triclinic C20H26N4O6 in P-1, triclinic by r²SCAN+rVV10 → energy separation between the two highest valence bands 0.00 eV
monoclinic Br6Cs2KTl3 in C2/m, monoclinic by r²SCAN+rVV10 → energy separation between the two highest valence bands 0.01 eV
monoclinic ClCrInO4 in C2/m, monoclinic by r²SCAN → energy separation between the two highest valence bands 0.03 eV
monoclinic Br6NaRbZn2 in C2/c, monoclinic by r²SCAN+rVV10 → energy separation between the two highest valence bands 0.00 eV
orthorhombic HgBr2·H2O in Cmc21, orthorhombic by r²SCAN+rVV10 → energy separation between the two highest valence bands 0.06 eV
rhombohedral HgK4P2 in R-3m, rhombohedral by r²SCAN+rVV10 → energy separation between the two highest valence bands 0.00 eV
orthorhombic BrO4Rb in Pnma, orthorhombic by r²SCAN → energy separation between the two highest valence bands 0.00 eV
monoclinic BiLa2Rb3Se6 in C2/m, monoclinic by r²SCAN+rVV10 → energy separation between the two highest valence bands 0.03 eV
K2Li4AsP in Pmm2 by r²SCAN → energy separation between the two highest valence bands 0.44 eV
trigonal K2P2Th in P-3m1, trigonal by r²SCAN+rVV10 → energy separation between the two highest valence bands 0.00 eV
trigonal Br6KNaTi in P312, trigonal by r²SCAN+rVV10 → energy separation between the two highest valence bands 0.00 eV
tetragonal BaF12P2 in P-4m2, tetragonal by r²SCAN+rVV10 → energy separation between the two highest valence bands 0.00 eV